Simulation summary

substitutional fluorine impurity (F_O) in amorphous In-Ga-Zn-O of composition In:Ga:Zn = 5:1:6, O site, original bond lengths In–O 2.03 Å, Zn–O 2.05 Å, In–O 2.09 Å, Zn–O 2.44 Å by HSE06 (remark: a learned potential made the glass; not checked against measurements; one site in one model) -> reaction energy of filling the O vacancy (negative if favourable) (from ½F2, charge 0 when empty and +1 when filled, Fermi level at the conduction band minimum) -3.90 eV, reaction energy of filling the O vacancy (negative if favourable) (from ½F2, charge +2 when empty and +1 when filled, Fermi level at the conduction band minimum) -4.20 eV
F on O's site in amorphous In-Ga-Zn oxide (In:Ga:Zn = 10:1:1), at an O site originally bonded to Ga at 1.84 Å, In at 2.04 Å, In at 2.14 Å by HISS (remark: a learned potential made the glass; not checked against measurements; one site in one model) -> reaction energy of filling the O vacancy (negative if favourable) (from ½F2, charge 0 when empty and +1 when filled, Fermi level at the conduction band minimum) -4.02 eV, reaction energy of filling the O vacancy (negative if favourable) (from ½F2, charge +2 when empty and +1 when filled, Fermi level at the conduction band minimum) -4.60 eV
Cl on O's site in amorphous In-Ga-Zn oxide (In:Ga:Zn = 4:1:1), at an O site originally bonded to Ga at 2.00 Å, Zn at 2.07 Å, In at 2.27 Å, In at 2.30 Å by HISS (remark: a learned potential made the glass; not checked against measurements; one site in one model; includes a lasting rearrangement of the glass) -> reaction energy of filling the O vacancy (negative if favourable) (from ½Cl2, charge +2 when empty and +1 when filled, Fermi level at the conduction band minimum) -1.54 eV
F on O's site in amorphous InGaZnO4 of low density (4.75 g/cm³), mean over sites by HSE06 (remark: a learned potential made the glass; not checked against measurements) -> reaction energy of filling the O vacancy (negative if favourable) (from ½F2, charge 0 when empty and +1 when filled, Fermi level at the conduction band minimum) -4.06 eV
N on O's site in amorphous In-Zn oxide (In:Zn = 1:3), at an O site originally bonded to Zn at 1.96 Å, Zn at 1.96 Å, Zn at 2.00 Å, Zn at 2.05 Å by DD-PBE0 (remark: a learned potential made the glass; not checked against measurements, and a related check on crystals missed; one site in one model) -> reaction energy of filling the O vacancy (negative if favourable) (from ½N2, charge 0 when empty and -1 when filled, Fermi level at the conduction band minimum) -0.30 eV, reaction energy of filling the O vacancy (negative if favourable) (from ½N2, charge +2 when empty and -1 when filled, Fermi level at the conduction band minimum) -0.93 eV
amorphous indium gallium oxide (3:1 In:Ga) with one O replaced by N, O site originally coordinated by two Ga at 1.93 and 1.93 Å and one In at 2.13 Å by HSE06 (remark: a learned potential made the glass; not checked against measurements, and a related check on crystals missed; one site in one model) -> reaction energy of filling the O vacancy (negative if favourable) (from ½N2, charge 0 when empty and -1 when filled, Fermi level at the conduction band minimum) 0.77 eV, reaction energy of filling the O vacancy (negative if favourable) (from ½N2, charge +2 when empty and -1 when filled, Fermi level at the conduction band minimum) 1.87 eV
amorphous indium gallium oxide (1:1 In:Ga) with one O replaced by N, at an O site originally bonded to Ga at 1.82 Å, In at 2.03 Å, Ga at 2.11 Å by HSE06 (remark: a learned potential made the glass; not checked against measurements, and a related check on crystals missed; one site in one model; includes a lasting rearrangement of the glass) -> reaction energy of filling the O vacancy (negative if favourable) (from ½N2, charge 0 when empty and -1 when filled, Fermi level at the conduction band minimum) 0.84 eV, reaction energy of filling the O vacancy (negative if favourable) (from ½N2, charge +2 when empty and -1 when filled, Fermi level at the conduction band minimum) -0.85 eV
amorphous indium gallium oxide (1:5 In:Ga) with one O replaced by Cl, O site originally coordinated by two Ga at 1.85 and 1.86 Å and one In at 2.18 Å by HSE06 (remark: a learned potential made the glass; not checked against measurements; one site in one model) -> reaction energy of filling the O vacancy (negative if favourable) (from ½Cl2, charge 0 when empty and +1 when filled, Fermi level at the conduction band minimum) -1.24 eV, reaction energy of filling the O vacancy (negative if favourable) (from ½Cl2, charge +2 when empty and +1 when filled, Fermi level at the conduction band minimum) -3.00 eV
amorphous indium zinc oxide (1:5 In:Zn) with one O replaced by N, 4-fold O site, pre-defect distances 2.00/2.11 Å to Zn and 2.15/2.21 Å to In by r2SCAN (remark: a learned potential made the glass; not checked against measurements, and a related check on crystals missed; one site in one model) -> reaction energy of filling the O vacancy (negative if favourable) (from ½N2, charge 0 when empty and -1 when filled, Fermi level at the conduction band minimum) 1.06 eV, reaction energy of filling the O vacancy (negative if favourable) (from ½N2, charge +2 when empty and -1 when filled, Fermi level at the conduction band minimum) 1.93 eV
amorphous gallium zinc oxide (2:1 Ga:Zn) with one O replaced by N, at the position of a host O atom formerly bound to Ga (1.85 Å), Ga (1.90 Å) and Ga (1.90 Å) by HSE06 (relaxed in HSE06) (remark: a learned potential made the glass; not checked against measurements, and a related check on crystals missed; one site in one model) -> reaction energy of filling the O vacancy (negative if favourable) (from ½N2, charge 0 when empty and -1 when filled, Fermi level at the conduction band minimum) -0.75 eV, reaction energy of filling the O vacancy (negative if favourable) (from ½N2, charge +2 when empty and -1 when filled, Fermi level at the conduction band minimum) -2.31 eV
amorphous indium zinc oxide (1:1 In:Zn) with one O replaced by N, O site originally coordinated by two Zn at 1.87 and 1.95 Å and one In at 2.03 Å by r2SCAN (remark: a learned potential made the glass; not checked against measurements, and a related check on crystals missed; one site in one model) -> reaction energy of filling the O vacancy (negative if favourable) (from ½N2, charge 0 when empty and -1 when filled, Fermi level at the conduction band minimum) 1.60 eV, reaction energy of filling the O vacancy (negative if favourable) (from ½N2, charge +2 when empty and -1 when filled, Fermi level at the conduction band minimum) 1.89 eV
F on O's site in amorphous In-Ga-Zn oxide (In:Ga:Zn = 2:1:2), at an O site originally bonded to Ga at 1.78 Å, Ga at 1.91 Å, In at 2.15 Å by HISS (remark: a learned potential made the glass; not checked against measurements; one site in one model) -> reaction energy of filling the O vacancy (negative if favourable) (from ½F2, charge 0 when empty and +1 when filled, Fermi level at the conduction band minimum) -4.48 eV, reaction energy of filling the O vacancy (negative if favourable) (from ½F2, charge +2 when empty and +1 when filled, Fermi level at the conduction band minimum) -4.82 eV
substitutional chlorine impurity (Cl_O) in amorphous In-Ga-Zn-O of composition In:Ga:Zn = 1:3:2, O site originally coordinated by two Ga at 1.82 and 1.88 Å and one Zn at 1.94 Å by HISS (remark: a learned potential made the glass; not checked against measurements; one site in one model) -> reaction energy of filling the O vacancy (negative if favourable) (from ½Cl2, charge 0 when empty and +1 when filled, Fermi level at the conduction band minimum) -1.10 eV, reaction energy of filling the O vacancy (negative if favourable) (from ½Cl2, charge +2 when empty and +1 when filled, Fermi level at the conduction band minimum) -3.37 eV
amorphous gallium zinc oxide (1:5 Ga:Zn) with one O replaced by N, O site originally coordinated by two Zn at 1.88 and 1.90 Å and one Ga at 1.98 Å by HSE06 (remark: a learned potential made the glass; not checked against measurements, and a related check on crystals missed; one site in one model; includes a lasting rearrangement of the glass) -> reaction energy of filling the O vacancy (negative if favourable) (from ½N2, charge 0 when empty and -1 when filled, Fermi level at the conduction band minimum) 1.19 eV, reaction energy of filling the O vacancy (negative if favourable) (from ½N2, charge +2 when empty and -1 when filled, Fermi level at the conduction band minimum) 0.48 eV
substitutional fluorine impurity (F_O) in amorphous In-Ga-Zn-O of composition In:Ga:Zn = 3:1:1, fourfold O site in the pristine host, with Ga at 1.87 Å and In at 2.18, 2.25 and 2.30 Å by HSE06 (relaxed in HSE06) (remark: a learned potential made the glass; not checked against measurements; one site in one model) -> reaction energy of filling the O vacancy (negative if favourable) (from ½F2, charge 0 when empty and +1 when filled, Fermi level at the conduction band minimum) -4.36 eV, reaction energy of filling the O vacancy (negative if favourable) (from ½F2, charge +2 when empty and +1 when filled, Fermi level at the conduction band minimum) -4.63 eV
substitutional fluorine impurity (F_O) in amorphous In-Ga-Zn-O of composition In:Ga:Zn = 2:1:3, site-averaged by r2SCAN (remark: a learned potential made the glass; not checked against measurements) -> reaction energy of filling the O vacancy (negative if favourable) (from ½F2, charge 0 when empty and +1 when filled, Fermi level at the conduction band minimum) -4.81 eV